Computed values

Within r²SCAN+D3(BJ), CaIrO3-type gallia (space group No. 63) (remark: doubtful: it includes the strain energy of another functional's geometry) is found to have an energy relative to the C2/m structure of 212.4 meV/atom.

Within revTPSS, MgZnO2 (space group P3m1) (remark: doubtful: it includes the strain energy of another functional's geometry) is found to have an energy relative to the C2/m structure of 48.92 meV/atom.

selenium (space group No. 55) was studied in PET-MAD-S 1.6 (machine-learned potential) (remark: doubtful: it includes the strain energy of another functional's geometry), where its energy relative to the C2/m structure equals -52.02 meV/atom.

anatase-type ZrO2 (space group I41/amd) was studied in DFT-LDA (remark: doubtful: it includes the strain energy of another functional's geometry), where its energy relative to the C2/m structure equals -49.63 meV/atom.

Within revPBE+D3, ZnMg3O4 (space group No. 123) (remark: doubtful: it includes the strain energy of another functional's geometry) is found to have an energy relative to the C2/m structure of 2.20 meV/atom.

simple cubic barium bismuthate was studied in r2SCAN meta-GGA (remark: doubtful: it includes the strain energy of another functional's geometry), where its energy relative to the C2/m structure equals 25.98 meV/atom.

Within WC, trigonal LN (started as Cc) (remark: doubtful: it includes the strain energy of another functional's geometry) is found to have an energy relative to the C2/m structure of -47.13 meV/atom.

rutile niobium dioxide (space group No. 136) was studied in revTPSS (remark: doubtful: it includes the strain energy of another functional's geometry), where its energy relative to the C2/m structure equals -2.95 meV/atom.